According to transition-state theory on HSE06-D3(BJ)//r2SCAN+rVV10, the reaction BuSH → SBu* + H* (by S-H scission, opening one of the surface's Si-O bonds; BuSH = butanethiol) on SiO2(101) (α-cristobalite, NH2 coverage 4.9 nm⁻²) (A = 1.63 nm², P = 10 Pa) (remark: r2SCAN+rVV10 missed its lab check on sticking probabilities; the product can fall back, so it assumes a further step that takes 1 s; the slab has a lower form; the surface is metastable, as it has a lower form; with estimated vibrations) has a log10 of the net rate per site in s⁻¹, ignoring competing reactions (150 °C) of -28.8, a log10 of the net rate per site in s⁻¹, ignoring competing reactions (250 °C) of -26.2, a log10 of the net rate per site in s⁻¹, ignoring competing reactions (350 °C) of -24.5 and a log10 of the net rate per site in s⁻¹, ignoring competing reactions (450 °C) of -23.2.

According to transition-state theory on ωB97M-V//r2SCAN+rVV10, the reaction N-H* + Ru(dmpd)2 → N-Ru(dmpd)* + Hdmpd (Ru(dmpd)2 = bis(2,4-dimethylpentadienyl)ruthenium) at a full inhibitor layer of acetylacetone (enol) (bound by Hacac + NH2* → C5H7O2* + NH3; 3.4 per nm²), less one molecule per cell, on amorphous Si3N4 with 4.3 NH2 and 4.3 NH per nm² (1.16 nm² cell, gas at 10 Pa) (remark: not checked against measurements; a higher saddle may lie on the way; its edge-sharing tetrahedra may be unusually reactive; one patch of a glass that a learned potential made; the slab has a lower form; with estimated vibrations) has a log10 of the net rate per site in s⁻¹, ignoring competing reactions (150 °C) of -24.1, a log10 of the net rate per site in s⁻¹, ignoring competing reactions (250 °C) of -19.9 and a log10 of the net rate per site in s⁻¹, ignoring competing reactions (350 °C) of -17.0.

According to transition-state theory on ωB97M-V//r2SCAN+rVV10, the reaction O-H* + HfCl4 → O-HfCl3* + HCl at a full inhibitor layer of trimethoxy(phenyl)silane (bound by SiPh(OMe)3 + H* → SiC8H11O2* + CH4O; 2.5 per nm²), less one molecule per cell, on amorphous HfO2 with 6.7 OH/nm² (A = 1.19 nm², P = 10 Pa) (remark: not checked against measurements; one patch of a glass that a learned potential made; the reference layer relaxed to a lower form; with estimated vibrations) has a log10 of the net rate per site in s⁻¹, ignoring competing reactions (150 °C) of -9.2, a log10 of the net rate per site in s⁻¹, ignoring competing reactions (250 °C) of -4.9 and a log10 of the net rate per site in s⁻¹, ignoring competing reactions (350 °C) of -2.0.

At the transition-state theory on optB88-vdW//r2SCAN+rVV10 level, the reaction [C2H5O]* + HfCl4 → Cl* + [C2H5O]HfCl3 at a full inhibitor layer of ethanol (bound by EtOH + OH* → C2H5O* + H2O; 5.6 per nm²), less one molecule per cell, on Cu native-oxide surrogate, Cu2O(100) with 5.6 bridging OH per square nanometer (A = 1.43 nm², P = 10 Pa) (remark: not checked against measurements; from a constrained structure, not a true saddle; in the adsorbed product the ligand only bridges to the surface; other bonds change too; with estimated vibrations) shows a log10 of the net rate per site in s⁻¹, ignoring competing reactions (150 °C) of 0.0, a log10 of the net rate per site in s⁻¹, ignoring competing reactions (250 °C) of -0.1 and a log10 of the net rate per site in s⁻¹, ignoring competing reactions (350 °C) of -0.1.

At the transition-state theory on optB88-vdW//r2SCAN+rVV10 level, the reaction HfCp(NMe2)3 → C11H22HfN3* + H* (by C-H scission; HfCp(NMe2)3 = (cyclopentadienyl)tris(dimethylamido)hafnium) at a full inhibitor layer of trichloro(propyl)silane (bound by Si(nPr)Cl3 → SiC3H7Cl* + 2 Cl*; 1.3 per nm²), less one molecule per cell, on bare Ru(0001) surface (A = 1.57 nm², P = 10 Pa) (remark: not checked against measurements; the inhibitors move aside, over an unknown barrier; with estimated vibrations) shows a log10 of the net rate per site in s⁻¹, ignoring competing reactions (150 °C) of 4.1, a log10 of the net rate per site in s⁻¹, ignoring competing reactions (250 °C) of 4.1 and a log10 of the net rate per site in s⁻¹, ignoring competing reactions (350 °C) of 4.0.

At the transition-state theory on rev-vdW-DF2//r2SCAN+rVV10 level, the reaction Mo(PhEt)2 → Mo(PhEt)* + PhEt* (Mo(PhEt)2 = bis(ethylbenzene)molybdenum) at a full inhibitor layer of aniline (bound by aniline → C6H6N* + ½ H2; 4.5 per nm²) on bare TiN(100) (1.78 nm² cell, gas at 10 Pa) (remark: not checked against measurements; a structure isn't fully relaxed; a surface atom is drawn up, over an unknown barrier; from a constrained structure, not a true saddle; its electronic state is in doubt; the final products' energy is unknown; with estimated vibrations) shows a log10 of the net rate per site in s⁻¹, ignoring competing reactions (150 °C) of -60.8, a log10 of the net rate per site in s⁻¹, ignoring competing reactions (250 °C) of -49.5 and a log10 of the net rate per site in s⁻¹, ignoring competing reactions (350 °C) of -41.8.

At the transition-state theory on ωB97M-V//r2SCAN+rVV10 level, the reaction [C5H7O2]* + Hf(NMe2)4 → NMe2* + [C5H7O2]Hf(NMe2)3* (Hf(NMe2)4 = tetrakis(dimethylamido)hafnium) at a full inhibitor layer of acetylacetone (enol) (bound by Hacac + OH* → C5H7O2* + H2O; 3.1 per nm²), less one molecule per cell, on amorphous Ta2O5 with 4.7 OH/nm² (A = 1.27 nm², P = 10 Pa) (remark: not checked against measurements; from a constrained structure, not a true saddle; one patch of a glass that a learned potential made; other bonds change too; the product can fall back, so it assumes a further step that takes 1 s; the slab has a lower form; with estimated vibrations) shows a log10 of the net rate per site in s⁻¹, ignoring competing reactions (150 °C) of 3.8, a log10 of the net rate per site in s⁻¹, ignoring competing reactions (250 °C) of 0.2 and a log10 of the net rate per site in s⁻¹, ignoring competing reactions (350 °C) of -3.0.

According to transition-state theory on optB88-vdW//r2SCAN+rVV10, the reaction Si2Cl6 → Si(SiCl3)Cl2* + Cl* at a full inhibitor layer of butanethiol (bound by BuSH → C4H9* + S* + ½ H2; 2.7 per nm²) on bare W(110) surface (A = 1.48 nm², P = 10 Pa) (remark: not checked against measurements; from a constrained structure, not a true saddle; the product can fall back, so it assumes a further step that takes 1 s; the true top may be higher; with estimated vibrations) has a log10 of the net rate per site in s⁻¹, ignoring competing reactions (250 °C) of -10.3, a log10 of the net rate per site in s⁻¹, ignoring competing reactions (400 °C) of -11.2 and a log10 of the net rate per site in s⁻¹, ignoring competing reactions (550 °C) of -11.8.